Relaxed structures from a DFT study of Se on N's site at the threading screw (c-type) dislocation in AlN (P63mc)

They can include metastable forms and reference structures, such as a clean host or a free molecule. Learned potentials proposed many of the starting structures, and made any amorphous part.

The defect in the dipole's cell (Al336N335Se, charge +1), relaxed in r2SCAN:
672
Lattice="17.0646 -18.8737 2.4891 20.2065 18.8737 -2.4891 0 0 9.9566" pbc="T T T"
N 26.651 11.686 -1.418
N 17.4 11.658 -1.329
N 15.88 14.302 -1.315
N 20.474 11.69 -1.206
N 23.563 11.698 -1.236
N 18.938 14.395 -1.098
Al 14.248 9.851 -1.02
N 22.026 14.402 -1.049
Al 26.674 9.888 -0.873
Al 15.801 7.206 -0.825
Al 17.361 9.869 -0.765
Al 15.825 12.514 -0.818
N 20.487 17.104 -0.791
Al 25.108 7.207 -0.746
Al 20.457 9.888 -0.654
Al 23.563 9.895 -0.691
Al 25.129 12.582 -0.675
Al 17.335 4.499 -0.559
Al 18.895 7.188 -0.649
Al 21.995 7.205 -0.622
Al 18.918 12.575 -0.621
Al 22.021 12.584 -0.573
Al 20.432 4.506 -0.469
Al 23.535 4.535 -0.522
Al 17.377 15.255 -0.507
Al 20.478 15.273 -0.386
Al 18.879 1.811 -0.235
Al 21.974 1.827 -0.225
N 4.915 4.508 -0.11
N 31.243 1.851 0.025
Al 1.816 0.885 0.091
Al 4.907 0.885 0.089
Al 35.983 0.88 0.144
N 7.979 4.617 0.093
Al 14.105 -0.925 0.195
Al 26.258 -0.578 0.242
Al 7.945 0.926 0.248
N 9.335 2.078 0.174
N 32.836 4.513 0.225
Al 32.811 0.928 0.285
N 9.596 7.205 0.399
Al 15.764 -3.583 0.491
Al 25.1 -3.578 0.523
Al 6.455 3.596 0.478
N 11.156 9.882 0.544
N 11.069 -4.505 0.599
N 11.156 4.503 0.584
N 29.865 -4.592 0.688
Al 11.06 1.5 0.673
N 29.714 4.493 0.701
Al 12.665 -3.531 0.823
Al 30.028 -1.263 0.836
Al 7.976 6.348 0.805
N 12.708 7.198 0.757
Al 26.575 -6.404 0.885
Al 31.32 3.525 0.92
Al 9.445 3.773 0.88
N 28.188 7.19 0.885
N 14.267 9.879 0.88
N 12.869 1.96 1.033
N 26.637 9.878 1.027
N 7.987 -4.484 1.055
Al 28.151 -4.116 1.098
N 31.655 -1.98 1.14
N 14.275 4.549 1.093
N 26.61 4.49 1.13
N 15.815 7.2 1.075
N 25.077 7.193 1.15
N 17.365 9.893 1.133
N 15.818 12.589 1.077
Al 11.135 -6.286 1.179
N 9.573 -1.732 1.222
Al 11.114 6.299 1.165
N 20.451 9.895 1.246
N 23.543 9.899 1.209
N 25.099 12.598 1.227
Al 9.577 -8.987 1.321
Al 29.799 -6.389 1.278
N 4.915 -4.474 1.346
N 28.182 1.72 1.287
N 17.335 4.47 1.34
Al 29.781 6.282 1.291
N 18.895 7.182 1.251
N 21.985 7.192 1.278
Al 12.675 8.986 1.318
N 18.917 12.601 1.277
N 22.007 12.602 1.326
N 20.426 4.478 1.432
N 23.52 4.492 1.38
N 17.373 15.301 1.382
Al 9.573 -3.614 1.508
N 6.442 -1.773 1.527
Al 28.225 8.984 1.469
Al 14.244 11.659 1.484
N 20.466 15.301 1.512
Al 8.024 -6.296 1.551
N 34.477 -1.76 1.647
N 15.756 1.744 1.575
N 25.03 1.796 1.557
Al 28.2 3.62 1.587
Al 12.697 3.678 1.556
Al 14.233 6.336 1.573
Al 26.657 6.31 1.641
Al 15.795 8.991 1.622
Al 31.38 -3.705 1.651
N 3.37 -1.769 1.669
N 18.861 1.769 1.665
N 21.956 1.781 1.675
Al 25.107 8.991 1.718
Al 17.355 11.679 1.75
Al 26.66 11.654 1.666
Al 15.793 14.377 1.745
Al 17.33 6.29 1.811
Al 18.897 8.985 1.799
Al 22.001 8.995 1.834
Al 23.564 11.686 1.842
Al 6.481 -3.607 1.916
Al 15.761 3.601 1.911
Al 20.436 6.297 1.911
Al 23.543 6.311 1.861
Al 20.458 11.684 1.871
N 17.288 -0.932 1.987
N 20.403 -0.921 1.977
N 23.494 -0.918 2.008
N 1.806 0.926 1.992
N 4.908 0.932 1.994
N 35.961 0.931 2.04
Al 25.084 3.641 1.966
Al 18.908 14.374 1.98
Al 22.019 14.377 2.029
Al 3.376 -3.599 2.077
N 14.084 -0.981 2.114
N 7.95 0.943 2.113
Al 18.868 3.601 2.072
Al 21.973 3.612 2.088
Al 7.894 -0.884 2.222
N 26.51 -0.844 2.161
Al 10.677 -0.711 2.206
Al 14.124 0.942 2.185
N 32.769 0.962 2.203
N 18.87 -14.375 2.331
N 18.868 -3.612 2.255
N 21.984 -3.609 2.275
Al 4.91 -0.908 2.336
Al 32.889 -0.94 2.284
Al 17.298 0.907 2.333
Al 26.472 0.962 2.333
Al 20.467 17.066 2.28
N 15.747 -14.375 2.428
N 20.43 -6.294 2.436
N 15.749 -3.621 2.386
N 25.114 -3.604 2.427
Al 1.827 -0.907 2.38
Al 36.008 -0.907 2.387
Al 29.182 0.691 2.386
Al 20.403 0.913 2.366
Al 23.485 0.921 2.357
N 10.979 1.007 2.441
N 6.473 3.623 2.384
N 17.315 -11.689 2.514
N 20.426 -11.677 2.483
N 18.874 -8.989 2.518
N 17.318 -6.301 2.489
N 23.549 -6.295 2.535
N 23.521 -11.646 2.602
N 15.767 -9.003 2.632
N 21.981 -8.974 2.55
N 29.708 -1.003 2.632
N 14.202 -11.677 2.696
N 25.098 -8.999 2.732
N 14.209 -6.342 2.689
N 12.637 -3.685 2.728
Al 15.729 -1.772 2.724
Al 18.85 -1.783 2.661
Al 21.948 -1.78 2.681
Al 3.361 1.784 2.675
N 9.55 3.7 2.739
N 8.022 6.329 2.705
N 26.648 -6.333 2.784
Al 25.033 -1.763 2.807
Al 6.44 1.787 2.773
Al 34.404 1.77 2.801
N 31.278 3.665 2.826
Al 17.323 -15.293 2.878
Al 20.424 -15.294 2.855
N 12.643 -8.995 2.887
Al 20.422 -4.478 2.91
N 28.209 -3.765 2.886
Al 18.877 -12.596 3.032
N 11.076 -11.682 3.001
Al 17.323 -4.482 2.964
Al 23.528 -4.475 2.994
Al 9.489 1.855 3.042
Al 4.908 4.486 2.966
Al 14.219 -15.293 3.052
Al 15.776 -12.596 3.137
Al 21.969 -12.588 3.078
Al 17.334 -9.899 3.144
Al 20.426 -9.886 3.105
Al 18.879 -7.185 3.068
Al 21.974 -7.174 3.096
N 11.087 -6.305 3.08
Al 28.165 -1.901 3.132
N 11.155 6.279 3.065
Al 23.509 -9.874 3.222
N 9.536 -8.991 3.219
Al 15.79 -7.207 3.192
N 29.802 -6.321 3.172
Al 14.24 -4.542 3.174
Al 7.974 4.524 3.225
N 29.732 6.298 3.192
N 12.71 8.971 3.218
Al 14.232 -9.891 3.327
Al 25.061 -7.207 3.281
Al 26.571 -4.542 3.321
Al 12.723 -1.963 3.317
Al 32.89 4.527 3.261
Al 12.674 -12.582 3.386
N 9.43 -3.723 3.378
Al 31.341 1.94 3.402
N 28.193 8.992 3.368
N 14.273 11.666 3.379
Al 26.63 -9.884 3.475
Al 12.681 -7.204 3.478
N 7.963 -6.329 3.452
N 31.325 -3.538 3.537
N 12.662 3.521 3.452
N 28.047 3.739 3.458
N 14.246 6.269 3.467
N 26.6 6.347 3.54
Al 9.562 7.19 3.471
N 15.813 8.971 3.518
Al 11.124 -9.896 3.626
Al 28.19 -7.204 3.587
N 25.081 9.005 3.617
Al 11.123 9.881 3.624
N 17.377 11.678 3.644
N 26.641 11.672 3.566
N 15.844 14.388 3.627
Al 11.103 -4.517 3.665
Al 11.069 4.496 3.683
N 17.346 6.266 3.709
N 18.909 8.976 3.697
N 21.999 8.99 3.734
N 23.557 11.703 3.742
Al 9.571 -7.209 3.838
Al 29.766 -4.551 3.784
N 6.438 -3.573 3.825
N 10.967 -1.367 3.801
N 15.777 3.559 3.801
Al 29.737 4.511 3.759
N 20.439 6.277 3.809
N 23.527 6.293 3.761
Al 12.66 7.185 3.847
N 20.467 11.69 3.772
N 29.553 1.403 3.925
N 25.051 3.597 3.872
N 18.931 14.389 3.882
N 22.026 14.403 3.93
N 3.351 -3.571 3.976
N 18.874 3.573 3.969
N 21.966 3.581 3.986
Al 28.215 7.21 3.954
Al 14.231 9.87 3.958
N 7.912 -0.864 4.069
N 14.111 0.862 4.098
Al 14.188 4.481 4.146
Al 26.665 9.882 4.109
Al 15.802 12.567 4.13
Al 7.975 -4.593 4.172
Al 9.292 -2.055 4.203
N 4.892 -0.874 4.235
N 32.816 -0.877 4.185
N 17.294 0.874 4.224
N 26.512 0.915 4.168
Al 12.433 1.755 4.247
Al 26.589 4.618 4.242
Al 15.773 7.183 4.152
Al 25.082 7.234 4.235
Al 17.343 9.876 4.207
N 20.499 17.1 4.179
Al 31.145 -1.753 4.304
N 1.809 -0.877 4.277
N 35.976 -0.875 4.277
N 20.405 0.882 4.263
N 23.488 0.889 4.253
Al 27.89 2.105 4.325
Al 18.879 7.187 4.327
Al 20.449 9.888 4.323
Al 23.553 9.903 4.288
Al 25.127 12.585 4.303
Al 4.913 -4.501 4.425
Al 17.302 4.491 4.416
Al 21.984 7.204 4.356
Al 18.911 12.571 4.356
Al 22.017 12.586 4.405
Al 20.415 4.504 4.509
Al 23.513 4.524 4.458
Al 17.371 15.248 4.466
N 15.797 -1.828 4.618
N 18.88 -1.813 4.559
N 21.985 -1.807 4.58
N 3.385 1.811 4.575
Al 15.691 1.799 4.595
Al 20.48 15.27 4.588
Al 6.443 -1.806 4.665
N 25.103 -1.802 4.706
Al 34.395 -1.815 4.663
N 6.523 1.811 4.674
Al 18.841 1.809 4.736
Al 25.01 1.846 4.713
N 34.446 1.821 4.699
N 17.315 -15.26 4.778
N 20.428 -15.261 4.755
N 20.44 -4.497 4.811
Al 3.363 -1.807 4.754
Al 21.944 1.82 4.758
N 14.195 -15.26 4.947
N 18.878 -12.577 4.932
N 17.33 -4.509 4.863
N 23.564 -4.495 4.9
N 9.705 1.857 4.899
N 4.94 4.5 4.868
N 15.761 -12.578 5.037
N 21.985 -12.57 4.979
N 17.33 -9.898 5.043
N 20.437 -9.882 5.006
N 18.885 -7.195 4.969
N 21.997 -7.183 4.997
N 28.223 -1.892 4.976
N 23.54 -9.876 5.12
N 15.789 -7.231 5.091
N 14.266 -4.62 5.069
N 12.91 -2.082 5.15
Al 17.334 -0.884 5.059
Al 20.421 -0.88 5.055
Al 23.522 -0.869 5.096
Al 1.83 0.886 5.069
Al 4.942 0.882 5.078
Al 36.005 0.883 5.111
N 8.057 4.516 5.115
Al 17.323 -17.088 5.184
N 14.211 -9.883 5.226
N 25.105 -7.209 5.176
N 26.648 -4.546 5.19
Al 14.299 -0.929 5.222
Al 26.692 -0.892 5.185
Al 8.134 0.921 5.176
N 31.53 2.045 5.244
N 32.904 4.605 5.158
N 12.649 -12.547 5.278
Al 18.883 -3.58 5.335
Al 32.95 0.917 5.295
Al 18.878 -14.393 5.41
N 26.667 -9.889 5.373
N 12.651 -7.21 5.379
Al 21.985 -3.578 5.351
N 9.609 7.194 5.368
Al 15.775 -14.395 5.507
N 11.092 -9.892 5.527
N 28.236 -7.205 5.484
Al 20.433 -6.277 5.515
Al 15.789 -3.598 5.452
Al 25.085 -3.572 5.526
Al 6.479 3.58 5.473
N 11.158 9.881 5.524
Al 17.334 -11.698 5.592
Al 20.426 -11.687 5.561
Al 18.883 -8.986 5.595
Al 21.975 -8.974 5.632
Al 17.34 -6.288 5.564
Al 23.535 -6.276 5.616
N 11.09 -4.508 5.564
N 11.175 4.5 5.576
Al 23.511 -11.672 5.69
Al 15.797 -9.006 5.712
N 9.541 -7.202 5.738
N 29.827 -4.527 5.655
Al 11.185 -1.503 5.652
N 29.722 4.498 5.661
N 12.703 7.186 5.744
Al 14.236 -11.678 5.768
Al 25.076 -8.995 5.812
Al 14.269 -6.352 5.783
Al 28.193 -3.594 5.8
Al 29.784 1.516 5.773
Al 9.578 3.527 5.802
Al 8.016 6.292 5.776
Al 26.631 -6.316 5.869
Al 12.8 -3.777 5.857
Al 31.439 3.763 5.943
N 28.186 7.21 5.855
N 14.263 9.87 5.854
Al 12.681 -8.998 5.965
N 9.377 -1.963 6.014
N 14.26 4.48 6.028
N 15.806 7.18 6.046
N 26.647 9.904 6.009
N 15.858 12.526 6.029
Al 11.125 -11.682 6.086
Al 11.133 -6.305 6.144
N 7.973 -4.552 6.075
N 27.981 1.993 6.13
N 26.59 4.575 6.146
N 25.07 7.224 6.134
N 17.371 9.866 6.105
N 12.673 1.73 6.194
Al 11.111 6.279 6.155
N 18.896 7.176 6.226
N 20.454 9.893 6.224
N 23.544 9.911 6.188
N 25.112 12.61 6.202
Al 9.577 -8.992 6.297
Al 29.746 -6.302 6.265
N 4.913 -4.468 6.324
N 31.301 -1.728 6.25
N 17.333 4.473 6.317
Al 29.778 6.306 6.255
N 21.983 7.196 6.256
Al 12.676 8.977 6.295
N 18.926 12.589 6.257
N 22.015 12.604 6.304
N 20.428 4.479 6.409
N 23.514 4.499 6.354
Al 28.231 9.002 6.447
Al 14.252 11.653 6.433
N 17.399 15.285 6.377
Al 9.55 -3.681 6.537
N 15.803 1.772 6.498
Al 12.674 3.61 6.482
Al 14.226 6.291 6.526
N 20.487 15.3 6.487
Al 8.018 -6.339 6.554
Al 31.316 -3.611 6.559
N 34.508 -1.793 6.562
N 6.49 -1.744 6.56
N 18.876 1.773 6.637
N 25.051 1.799 6.599
Al 28.169 3.719 6.632
Al 26.649 6.365 6.642
Al 15.792 8.975 6.591
Al 26.685 11.691 6.644
N 3.385 -1.766 6.654
N 21.968 1.782 6.658
Al 25.11 9.016 6.701
Al 17.377 11.639 6.726
Al 15.874 14.25 6.736
Al 17.331 6.29 6.787
Al 23.542 6.318 6.837
Al 18.904 8.975 6.776
Al 22.006 8.998 6.812
Al 23.575 11.696 6.821
Al 6.487 -3.602 6.895
Al 15.767 3.605 6.888
Al 25.081 3.653 6.939
Al 20.439 6.296 6.888
Al 20.47 11.68 6.851
N 17.334 -0.931 6.963
N 20.43 -0.919 6.954
N 23.54 -0.909 6.99
N 1.828 0.925 6.97
N 4.95 0.933 6.973
N 35.99 0.926 7.017
Al 18.873 3.602 7.046
Al 18.939 14.361 6.96
Al 22.038 14.378 7.008
N 17.335 -17.061 7.084
Al 3.379 -3.597 7.058
N 14.295 -0.944 7.086
N 26.714 -0.889 7.098
N 8.158 0.979 7.097
Al 21.977 3.614 7.067
N 18.885 -3.612 7.236
Al 8.123 -0.945 7.168
Al 11.564 0.714 7.178
Al 14.349 0.883 7.193
N 32.921 0.922 7.173
Al 26.672 1.015 7.185
N 18.884 -14.375 7.31
N 22.002 -3.609 7.252
Al 4.947 -0.907 7.319
Al 33.109 -0.891 7.288
Al 17.335 0.91 7.306
Al 20.42 0.914 7.342
Al 23.518 0.93 7.337
Al 20.514 17.062 7.266
N 15.769 -14.367 7.407
N 20.438 -6.296 7.415
N 15.774 -3.624 7.358
N 25.127 -3.594 7.427
N 11.269 -1.003 7.415
Al 1.844 -0.908 7.357
Al 36.042 -0.914 7.357
Al 30.473 -0.587 7.372
N 6.494 3.619 7.368
N 17.326 -11.685 7.492
N 20.438 -11.682 7.462
N 18.881 -8.991 7.496
N 21.992 -8.982 7.531
N 17.329 -6.303 7.465
N 23.556 -6.291 7.517
N 23.546 -11.677 7.586
N 15.777 -8.994 7.611
Al 18.877 -1.783 7.642
Al 21.973 -1.779 7.648
N 29.873 1.063 7.559
Al 3.385 1.783 7.649
N 14.223 -11.648 7.668
N 25.105 -9.002 7.708
N 14.226 -6.329 7.683
N 12.697 -3.7 7.716
N 28.247 -3.655 7.706
Al 15.803 -1.789 7.745
Al 25.089 -1.742 7.733
Al 6.511 1.769 7.707
N 9.607 3.68 7.707
N 8.034 6.336 7.667
Al 20.44 -15.295 7.832
N 26.664 -6.333 7.758
Al 34.462 1.784 7.812
N 31.337 3.719 7.808
Al 17.337 -15.292 7.857
N 12.648 -8.985 7.865
Al 17.338 -4.487 7.939
Al 20.436 -4.479 7.888
Al 28.183 -1.836 7.937
Al 4.918 4.477 7.947
Al 14.237 -15.277 8.012
Al 18.885 -12.596 8.011
N 11.088 -11.668 7.989
Al 18.887 -7.186 8.047
N 11.093 -6.28 8.045
Al 23.544 -4.47 7.985
Al 12.754 -1.856 8.016
Al 15.786 -12.587 8.112
Al 21.981 -12.596 8.059
Al 17.34 -9.896 8.123
Al 20.432 -9.889 8.085
Al 21.982 -7.178 8.074
Al 31.396 1.901 8.141
N 11.16 6.297 8.056
Al 23.523 -9.89 8.197
N 9.542 -8.971 8.198
Al 15.802 -7.201 8.179
Al 25.074 -7.204 8.244
N 29.785 -6.301 8.166
Al 14.271 -4.526 8.202
Al 26.65 -4.522 8.208
Al 8.002 4.535 8.154
N 29.736 6.288 8.156
N 12.716 8.976 8.196
Al 14.242 -9.873 8.307
Al 9.518 1.958 8.296
Al 32.924 4.532 8.29
N 28.198 8.985 8.347
N 14.314 11.628 8.336
Al 12.711 -12.53 8.37
Al 26.633 -9.894 8.448
N 8.004 -6.269 8.449
N 31.469 -3.747 8.438
N 9.585 -3.521 8.434
N 12.817 3.719 8.353
N 14.288 6.322 8.427
Al 12.685 -7.193 8.451
N 28.205 3.56 8.526
N 26.642 6.297 8.536
Al 9.563 7.19 8.454
N 15.835 8.975 8.492
Al 11.128 -9.88 8.607
Al 28.192 -7.202 8.567
Al 11.142 4.508 8.641
N 25.097 8.993 8.598
Al 11.123 9.863 8.604
Al 11.177 -4.499 8.663
Al 29.784 -4.506 8.726
N 17.362 6.271 8.69
N 23.537 6.297 8.735
N 18.922 8.971 8.677
N 22.006 8.99 8.711
Al 9.589 -7.187 8.829
N 6.471 -3.559 8.785
N 11.276 1.367 8.777
N 15.811 3.572 8.798
N 25.071 3.631 8.826
Al 29.813 4.515 8.765
N 20.451 6.277 8.788
Al 12.678 7.194 8.814
N 30.051 -1.326 8.895
N 18.897 3.573 8.945
Al 28.231 7.201 8.944
N 3.374 -3.57 8.956
N 14.333 0.863 9.041
N 21.986 3.588 8.965
Al 8.059 -4.483 9.129
N 8.136 -0.862 9.082
N 33.05 -0.887 9.123
N 26.658 0.982 9.099
Al 14.272 4.587 9.146
Al 9.813 -1.758 9.234
N 4.954 -0.873 9.211
N 17.352 0.875 9.205
N 20.433 0.883 9.241
N 23.536 0.904 9.233
Al 12.951 2.051 9.177
Al 26.673 4.52 9.205
Al 31.694 -2.108 9.256
N 1.846 -0.877 9.254
N 36.044 -0.878 9.253
Al 28.374 1.792 9.28
Al 4.946 -4.489 9.401
N 18.844 -1.811 9.541
N 21.932 -1.813 9.545
N 3.361 1.813 9.548
Al 6.556 -1.799 9.579
N 15.715 -1.813 9.646
N 24.99 -1.773 9.623
N 6.447 1.827 9.603
Al 15.801 1.805 9.636
Al 25.084 1.91 9.601
N 20.439 -15.262 9.731
Al 3.407 -1.805 9.725
Al 34.52 -1.826 9.711
N 34.396 1.808 9.711
N 17.325 -15.262 9.757
N 17.305 -4.501 9.841
N 20.428 -4.498 9.789
N 14.209 -15.258 9.917
N 18.879 -12.576 9.911
N 18.874 -7.191 9.948
N 23.558 -4.493 9.886
N 12.534 -1.86 9.874
N 15.765 -12.572 10.013
N 21.987 -12.578 9.958
N 17.323 -9.888 10.023
N 20.432 -9.883 9.985
N 21.986 -7.185 9.974
Al 17.292 -0.882 10.049
Al 20.388 -0.88 10.034
N 23.53 -9.888 10.093
N 15.764 -7.2 10.076
N 25.069 -7.249 10.142
N 26.628 -4.663 10.122
N 14.186 -4.519 10.092
Al 23.432 -0.867 10.061
Al 17.344 -17.09 10.164
N 14.209 -9.875 10.206
Se 27.934 -2.032 10.205
N 12.666 -12.545 10.27
N 12.637 -7.199 10.348
Al 18.867 -3.58 10.312
Al 21.973 -3.579 10.33
Al 18.885 -14.393 10.388
N 26.663 -9.892 10.351
Al 15.784 -14.39 10.481
Al 20.428 -11.688 10.539
N 11.092 -9.887 10.504
N 28.232 -7.218 10.477
Al 17.328 -6.28 10.547
Al 20.424 -6.277 10.493
Al 17.334 -11.692 10.57
Al 18.879 -8.984 10.574
Al 21.971 -8.977 10.606
Al 23.523 -6.282 10.589
Al 23.513 -11.68 10.659
Al 15.787 -8.987 10.692
N 9.545 -7.194 10.725
Al 14.245 -11.67 10.756
Al 25.06 -9.02 10.789
Al 14.228 -6.297 10.755
Al 12.679 -8.986 10.944
Al 11.128 -11.679 11.059
N 17.316 -17.062 12.064
